r²SCAN+U run on TlV2(P2O7)2 (P-1) finished: me* (DOS) = 4.8 m₀, electron effective density of states (Nc) at 300 K = 2.7e+20 cm^-3, separation between the lowest conduction band and the next one of the same spin = 0.10 eV, absolute energy difference between the majority- and minority-spin conduction band edges = 0.93 eV, mh = 7.9 m₀, m*_DOS,h = 3.6 m₀
r²SCAN+rVV10 run on GaRhSe3 (Pnma) finished: me* (DOS) = 2.8 m₀, electron effective density of states (Nc) at 300 K = 1.2e+20 cm^-3, energy separation between the two lowest conduction bands = 0.00 eV, mh = 1.7 m₀, m*_DOS,h = 3.7 m₀, 300 K effective density of valence-band states NV = 1.8e+20 cm^-3
DFT (r2SCAN) run on LiScZrS4 (Imma) finished: me* (DOS) = 0.54 m₀, electron effective density of states (Nc) at 300 K = 1e+19 cm^-3, energy separation between the two lowest conduction bands = 0.08 eV, mh = 1.0 m₀, m*_DOS,h = 2.2 m₀, 300 K effective density of valence-band states NV = 8.1e+19 cm^-3
r²SCAN+rVV10 run on KNa3Cl4 (Cmmm) finished: me* (DOS) = 0.42 m₀, electron effective density of states (Nc) at 300 K = 6.8e+18 cm^-3, energy separation between the two lowest conduction bands = 1.82 eV, mh = 3.6 m₀, m*_DOS,h = 4.9 m₀, 300 K effective density of valence-band states NV = 2.7e+20 cm^-3
r²SCAN+U run on NiSnF6 (R-3) finished: me* (DOS) = 0.60 m₀, electron effective density of states (Nc) at 300 K = 1.2e+19 cm^-3, separation between the lowest conduction band and the next one of the same spin = 0.98 eV, m*_DOS,h = 35 m₀, 300 K effective density of valence-band states NV = 5.2e+21 cm^-3, VB1–VB2 splitting in the spin channel of the VBM = 0.00 eV
DFT (r2SCAN) run on Ag3CrO4Cl (P4/nmm) finished: me* (DOS) = 2.3 m₀, electron effective density of states (Nc) at 300 K = 8.9e+19 cm^-3, energy separation between the two lowest conduction bands = 0.05 eV, mh = 1.5 m₀, m*_DOS,h = 4.5 m₀, 300 K effective density of valence-band states NV = 2.4e+20 cm^-3
DFT (r2SCAN) run on Tl2(IO3)3 (P-1) finished: me* (DOS) = 2.2 m₀, electron effective density of states (Nc) at 300 K = 8.2e+19 cm^-3, energy separation between the two lowest conduction bands = 1.23 eV, mh = 4.4 m₀, m*_DOS,h = 5.2 m₀, 300 K effective density of valence-band states NV = 3e+20 cm^-3
r²SCAN+rVV10 run on Li2AgScI6 (R3) finished: me* (DOS) = 11 m₀, electron effective density of states (Nc) at 300 K = 9.4e+20 cm^-3, energy separation between the two lowest conduction bands = 0.04 eV, mh = 2.9 m₀, m*_DOS,h = 11 m₀, 300 K effective density of valence-band states NV = 8.6e+20 cm^-3
DFT (r2SCAN) run on FrTl(SO4)2 (R-3) finished: me* (DOS) = 1.5 m₀, electron effective density of states (Nc) at 300 K = 4.6e+19 cm^-3, energy separation between the two lowest conduction bands = 3.60 eV, mh = 5.8 m₀, m*_DOS,h = 12 m₀, 300 K effective density of valence-band states NV = 1.1e+21 cm^-3
r²SCAN+U run on VAs2O7 (P21) finished: me* (DOS) = 11 m₀, electron effective density of states (Nc) at 300 K = 9.1e+20 cm^-3, separation between the lowest conduction band and the next one of the same spin = 0.00 eV, mh = 40 m₀, m*_DOS,h = 15 m₀, 300 K effective density of valence-band states NV = 1.5e+21 cm^-3
r²SCAN+rVV10 run on CsCu2BrCl2 (P21/m) finished: me* (DOS) = 0.42 m₀, electron effective density of states (Nc) at 300 K = 6.8e+18 cm^-3, energy separation between the two lowest conduction bands = 1.60 eV, mh = 6.9 m₀, m*_DOS,h = 5.5 m₀, 300 K effective density of valence-band states NV = 3.2e+20 cm^-3
DFT (r2SCAN) run on SrBiO(AsO4) (P-1) finished: me* (DOS) = 0.84 m₀, electron effective density of states (Nc) at 300 K = 1.9e+19 cm^-3, energy separation between the two lowest conduction bands = 0.65 eV, mh = 1.7 m₀, m*_DOS,h = 1.8 m₀, 300 K effective density of valence-band states NV = 6.3e+19 cm^-3
r²SCAN+U+rVV10 run on Tl3CoCl5 (I4/mcm) finished: me* (DOS) = 3.3 m₀, electron effective density of states (Nc) at 300 K = 1.5e+20 cm^-3, separation between the lowest conduction band and the next one of the same spin = 0.07 eV, mh = 1.6 m₀, m*_DOS,h = 5.0 m₀, 300 K effective density of valence-band states NV = 2.8e+20 cm^-3
r²SCAN+rVV10 run on AcPdI (R-3m) finished: me* (DOS) = 3.0 m₀, electron effective density of states (Nc) at 300 K = 1.3e+20 cm^-3, energy separation between the two lowest conduction bands = 0.48 eV, mh = 0.72 m₀, m*_DOS,h = 4.9 m₀, 300 K effective density of valence-band states NV = 2.7e+20 cm^-3
DFT (r2SCAN) run on Cs6CdF8 (R-3) finished: me* (DOS) = 0.52 m₀, electron effective density of states (Nc) at 300 K = 9.3e+18 cm^-3, energy separation between the two lowest conduction bands = 1.11 eV, mh = 26 m₀, m*_DOS,h = 21 m₀, 300 K effective density of valence-band states NV = 2.5e+21 cm^-3
DFT (r2SCAN) run on CaCu2SiS4 (I-42m) finished: me* (DOS) = 1.1 m₀, electron effective density of states (Nc) at 300 K = 2.9e+19 cm^-3, energy separation between the two lowest conduction bands = 0.11 eV, mh = 0.98 m₀, m*_DOS,h = 1.6 m₀, 300 K effective density of valence-band states NV = 4.9e+19 cm^-3
r²SCAN+rVV10 run on KNa3Au2Bi2 (Pm) finished: me* (DOS) = 0.39 m₀, electron effective density of states (Nc) at 300 K = 6.2e+18 cm^-3, energy separation between the two lowest conduction bands = 0.55 eV, mh = 0.44 m₀, m*_DOS,h = 1.6 m₀, 300 K effective density of valence-band states NV = 5.2e+19 cm^-3
r²SCAN+rVV10 run on BaMoO4Cl (C2/m) finished: me* (DOS) = 14 m₀, electron effective density of states (Nc) at 300 K = 1.4e+21 cm^-3, energy separation between the two lowest conduction bands = 1.87 eV, mh = 2.6 m₀, m*_DOS,h = 3.5 m₀, 300 K effective density of valence-band states NV = 1.7e+20 cm^-3
DFT (r2SCAN) run on Li2V2O5F2 (Cc) finished: me* (DOS) = 7.1 m₀, electron effective density of states (Nc) at 300 K = 4.7e+20 cm^-3, energy separation between the two lowest conduction bands = 0.00 eV, mh = 3.0 m₀, m*_DOS,h = 5.1 m₀, 300 K effective density of valence-band states NV = 2.9e+20 cm^-3
DFT (r2SCAN) run on Li4NH (lithium nitride hydride) (I41/a) finished: me* (DOS) = 0.52 m₀, electron effective density of states (Nc) at 300 K = 9.4e+18 cm^-3, energy separation between the two lowest conduction bands = 1.79 eV, mh = 3.1 m₀, m*_DOS,h = 10 m₀, 300 K effective density of valence-band states NV = 8.2e+20 cm^-3
DFT (r2SCAN) run on beta-potassium silyl finished: me* (DOS) = 0.76 m₀, electron effective density of states (Nc) at 300 K = 1.7e+19 cm^-3, energy separation between the two lowest conduction bands = 0.06 eV, mh = 2.1 m₀, m*_DOS,h = 3.7 m₀, 300 K effective density of valence-band states NV = 1.8e+20 cm^-3
r²SCAN+U run on UPuCl6 (R-3) finished: me* (DOS) = 4.5 m₀, electron effective density of states (Nc) at 300 K = 2.4e+20 cm^-3, separation between the lowest conduction band and the next one of the same spin = 0.00 eV, absolute energy difference between the majority- and minority-spin conduction band edges = 1.69 eV, mh = 39 m₀, m*_DOS,h = 15 m₀
DFT (r2SCAN) run on NdYCrN4 (P21/m) finished: me* (DOS) = 2.9 m₀, electron effective density of states (Nc) at 300 K = 1.2e+20 cm^-3, energy separation between the two lowest conduction bands = 0.33 eV, mh = 1.6 m₀, m*_DOS,h = 3.0 m₀, 300 K effective density of valence-band states NV = 1.3e+20 cm^-3
r²SCAN+U run on InCrWO6 (P-31c) finished: me* (DOS) = 1.9 m₀, electron effective density of states (Nc) at 300 K = 6.7e+19 cm^-3, separation between the lowest conduction band and the next one of the same spin = 0.33 eV, mh = 9.4 m₀, m*_DOS,h = 9.6 m₀, 300 K effective density of valence-band states NV = 7.4e+20 cm^-3
r²SCAN+rVV10 run on K4La3NpSe8 (R-3m) finished: me* (DOS) = 0.43 m₀, electron effective density of states (Nc) at 300 K = 7.1e+18 cm^-3, separation between the lowest conduction band and the next one of the same spin = 0.05 eV, absolute energy difference between the majority- and minority-spin conduction band edges = 0.15 eV, mh = 2.8 m₀, m*_DOS,h = 3.2 m₀
DFT (r2SCAN) run on Cs2RbScF6 (I4/m) finished: me* (DOS) = 0.48 m₀, electron effective density of states (Nc) at 300 K = 8.3e+18 cm^-3, energy separation between the two lowest conduction bands = 0.21 eV, mh = 29 m₀, m*_DOS,h = 28 m₀, 300 K effective density of valence-band states NV = 3.7e+21 cm^-3
r²SCAN+U run on Sr2NpMoO6 (P21/c) finished: me* (DOS) = 13 m₀, electron effective density of states (Nc) at 300 K = 1.2e+21 cm^-3, separation between the lowest conduction band and the next one of the same spin = 0.00 eV, absolute energy difference between the majority- and minority-spin conduction band edges = 0.47 eV, mh = 3.7 m₀, m*_DOS,h = 2.1 m₀
r²SCAN+U run on LiCeI3 (P21/m) finished: me* (DOS) = 2.8 m₀, electron effective density of states (Nc) at 300 K = 1.2e+20 cm^-3, separation between the lowest conduction band and the next one of the same spin = 0.06 eV, absolute energy difference between the majority- and minority-spin conduction band edges = 0.09 eV, mh = 3.0 m₀, m*_DOS,h = 1.7 m₀
r²SCAN+U run on FeV2O4 (C2/c) finished: me* (DOS) = 8.2 m₀, electron effective density of states (Nc) at 300 K = 5.9e+20 cm^-3, separation between the lowest conduction band and the next one of the same spin = 0.03 eV, absolute energy difference between the majority- and minority-spin conduction band edges = 0.35 eV, mh = 4.8 m₀, m*_DOS,h = 4.5 m₀
DFT (r2SCAN) run on Bi2Ti3(PO4)6 (R3) finished: me* (DOS) = 18 m₀, electron effective density of states (Nc) at 300 K = 1.9e+21 cm^-3, energy separation between the two lowest conduction bands = 0.00 eV, mh = 14 m₀, m*_DOS,h = 15 m₀, 300 K effective density of valence-band states NV = 1.5e+21 cm^-3
r²SCAN+rVV10 run on WMo3Se4S4 (P3m1) finished: me* (DOS) = 1.2 m₀, electron effective density of states (Nc) at 300 K = 3.5e+19 cm^-3, energy separation between the two lowest conduction bands = 0.32 eV, mh = 0.95 m₀, m*_DOS,h = 0.85 m₀, 300 K effective density of valence-band states NV = 2e+19 cm^-3
r²SCAN+rVV10 run on Cs2CuBr4 (dicesium tetrabromocuprate) (Pnma) finished: me* (DOS) = 11 m₀, electron effective density of states (Nc) at 300 K = 8.6e+20 cm^-3, separation between the lowest conduction band and the next one of the same spin = 0.00 eV, mh = 2.0 m₀, m*_DOS,h = 3.3 m₀, 300 K effective density of valence-band states NV = 1.5e+20 cm^-3